Computed values

* amorphous In-Ga oxide (In:Ga = 1:2), O atom (bonded to 3 Ga; 3.86 Å from the defect) at an O vacancy (charge +2; the missing O was bonded to 1 In and 2 Ga; nearest metals Ga at 2.4 Å, In at 2.5 Å, Ga at 2.5 Å, In at 3.1 Å and Ga at 3.6 Å): LAK on r2SCAN geometries (remark: such values missed their lab check; a learned potential made the glass; includes a lasting rearrangement of the glass) quadrupole coupling C_Q of ¹⁷O 5.41 MHz
* amorphous mixed oxide of indium, gallium and zinc in the atomic proportions 1:2:1, O atom (neighbours Ga at 1.88 Å (which has 3 O), Zn at 1.89 Å (4 O), In at 2.12 Å (5 O); 3.48 Å from the defect) at an O vacancy holding one H (charge -1; as H on metal; the missing O was bonded to 1 In and 2 Ga; nearest metals Ga at 1.7 Å, Ga at 2.1 Å, Ga at 2.5 Å, In at 3.2 Å and In at 3.4 Å): r2SCAN (remark: such values missed their lab check; a learned potential made the glass; metals trap two of the electrons, and in HSE06 such forms are almost never as stable as charge +1; includes a lasting rearrangement of the glass) quadrupole coupling C_Q of ¹⁷O 4.67 MHz, field-gradient asymmetry η 0.33